Calculated properties

With PBEsol on HSE06 geometries, we obtain for magnesium substituting for silicon in beta-Si3N4 (charge 0, spin 1, about Cs symmetry, nucleus: N with 2 Si at 1.73 Å and 1 Mg at 2.02 Å, 3.09 Å from the atom with the most spin) an isotropic ¹⁴N hfcc of 4.01 MHz, an axial part b of the ¹⁴N hyperfine interaction (A∥ = a_iso + 2b) of 8.84 MHz, an e²Qq/h (¹⁴N) of 1.63 MHz and a Voronoi atomic spin population ρ of 0.379 electrons. Calculations on amorphous In-Ga-Zn oxide (In:Ga:Zn = 3:1:2) with DD-PBE0 (remark: a learned potential made the glass) yield an optical dielectric constant of 3.85. Calculations on the gas-phase reaction GaH3 → GaH + H2 with transition-state theory on ωB97M(2)//PBE0-D3(BJ) (remark: not checked against measurements) yield a log10 k∞ (s⁻¹) at 200 °C of -13.5, a log10 k∞ (s⁻¹) at 300 °C of -8.7 and a log10 k∞ (s⁻¹) at 400 °C of -5.3. Calculations on *CH2NH2 → *CHNH2 + *H on NiSi2(111) (Si-terminated) with r2SCAN+rVV10//rev-vdW-DF2 (remark: not checked against measurements) yield a reaction energy at infinite separation of the adsorbed species of 0.59 eV. Calculations on boron substituting for oxygen in ZnInGaO4 in R3m (3a site, CN = 3 (Ga), d_avg = 1.91 Å) with r2SCAN with HSE06 band edges (remark: a lower state may be missing; a further charge may be stable) yield a most positive stable charge state of 5 e and a lower end of the stable charge-state range of 2 e. With rev-vdW-DF2, we obtain for an ordered monolayer of the amine C6H7N (R-NH2 → RNH2*, R = phenyl) on pristine (101) face of TiO2 in the anatase structure (packing density 5.17 molecules/nm², 2 per supercell) (remark: this kind of calculation missed its lab check; such changes were mostly too negative) a ΔΦ (vacuum level shift, no band bending) of -2.34 eV. With transition-state theory on r2SCAN+rVV10, we obtain for the reaction pyrrole → C4H4N* + H* (by C-H scission) on bare W(110) (1.13 nm² cell, gas at 10 Pa) (remark: this method missed its lab check on sticking probabilities) an Arrhenius activation energy for reaction from the adsorbed state (250 °C) of 0.74 eV, a log10 of the pre-exponential factor for the reaction from the adsorbed state in s⁻¹ at 250 °C of 13.7, a log10 of the rate constant from the adsorbed state in s⁻¹ at 250 °C of 6.6, a base-10 logarithm of the reverse rate coefficient in s⁻¹ at 250 °C of 1.8 and a log10 of the reactive uptake coefficient at 250 °C of 0.0. Calculations on the aqueous cleavage of the In-O bond of [In(OH)3-OSi(OH)3]⁻ (a cluster model of a silicate of In) by H2O2 (keeping its O-O bond) (3 addl. explicit H2O, 1 M etchant, alt. path (not lowest found), ligand association at the metal first) with PBE0-D3(BJ)/SMD//B3LYP-D4 (remark: this method missed its lab check; the metal has fewer neighbors than in many solids, so may react far more easily than its film; the metal may hold too few waters; ωB97M-V's barriers on metals are below measured ones; forms with a further bridge, which can be much lower, were left out) yield a largest free energy barrier at 25 °C measured from the reactants or any preceding minimum of 39.9 kJ mol⁻¹. With B2GP-PLYP-D3(BJ)//ωB97X-D3(BJ), we obtain for the gas-phase dissociative electron attachment e⁻ + InMe2(nBu) → InMe2 + nBu⁻ (remark: not checked against measurements) a 0 K thermochemical limit for the reaction of 2.63 eV. Calculations on the Si vacancy on Mo/Si-terminated A15 Mo3Si(211) (without reconstruction, thermodynamically most stable termination) with GGA-PBEsol (remark: the same calculation in r2SCAN missed its lab check on pure metals' adatoms; a lower path may exist; this ideal face wouldn't be stable in equilibrium) yield a migration energy Em for motion across [01-1] of 2.12 eV and a diffusion activation energy Q = E_f + Em across [01-1], stoichiometric crystal at 300 °C of 4.47 eV. With r2SCAN+rVV10, we obtain for the ligand transfer O* + CF4 → O-CF3* + F*, which hands F to a top Hf atom (originally bonded to 6 O) on uncovered monoclinic HfO2 (-111) (lateral cell area of 1.31 nm²) (remark: not checked against measurements) an adsorption energy of the reactant in the initial state, negative when bound of -0.43 eV and a ΔE from the separated reactants to the product of -2.22 eV. With ωB97X-D3(BJ), we obtain for the protonolysis channel of the gas-phase MoCl5 + (CH3)3CNH2 reaction leading to Mo((CH3)3CNH)Cl4 + HCl a newly formed Mo–N bond distance in product 1 of 1.85 Å, a Mayer bond order between the newly bonded Mo and N atoms in the first product of 1.37, a partial atomic charge (Hirshfeld) on Mo in product 1 of 0.69 e, a H-Cl distance (new bond, second product) of 1.28 Å and a Mayer bond order of the new H-Cl bond in the second product of 0.99. With HISS, we obtain for a peroxo species hosting self-trapped holes (charge state +2) in amorphous In-Ga-Zn-O (cation composition 2:1:1) (on atoms within a few Å of an O site at the top of the valence band, originally bonded to Zn at 1.92 Å, Zn at 1.98 Å, Zn at 2.09 Å, In at 2.13 Å, Fermi level at the conduction band minimum, against the perfect film) (remark: a learned potential made the glass; not checked against measurements, and a related check on crystals missed; one site in one model) a defect formation energy, q = +2 of 3.92 eV. Calculations on germanium substituting for cerium in cubic CeO2 with DD-RSH-CAM (remark: r2SCAN misplaces the host's 4f levels) yield an E(+4/+3) - E_VBM of 1.04 eV, an E_CBM - E(+4/+3) of 4.09 eV, an E(+3/+2) - E_VBM of 1.67 eV, an E_CBM - E(+3/+2) of 3.47 eV, an E(+2/0) - E_VBM of 1.80 eV and an E_CBM - E(+2/0) of 3.33 eV. Calculations on the reaction O-[C4H12NSi]* + Zr(NMe2)4 → O-Zr(NMe2)3* + [C4H12NSi]NMe2 (Zr(NMe2)4 = tetrakis(dimethylamido)zirconium) at a full inhibitor layer of bis(dimethylamino)dimethylsilane (bound by SiMe2(NMe2)2 + H* → SiC4H12N* + C2H7N; 2.1 per nm²) on a-SiO2 with a surface OH coverage of 4.1 per nm² (lateral cell area: 1.45 nm²) with optB88-vdW//r2SCAN+rVV10 (remark: not checked against measurements; an unconfirmed saddle; one patch of a glass that a learned potential made; the slab has a lower form) yield a transition-state level, with the zero of energy at the separated reactants of 0.91 eV and an Ea from the adsorbed state of 1.91 eV. Calculations on the titanium–xenon neutral-atom pair in isolation (lowest electronic state found, relative to the separated-atom limit) with scalar-relativistic MP2 (remark: not checked against measurements) yield a two-body interaction energy at 0.9 Å separation of 276.3 eV, a two-body interaction energy at 1 Å separation of 187.6 eV, a two-body interaction energy at 1.1 Å separation of 126.7 eV, a two-body interaction energy at 1.2 Å separation of 85.93 eV, a two-body interaction energy at 1.3 Å separation of 60.09 eV and a two-body interaction energy at 1.4 Å separation of 42.20 eV.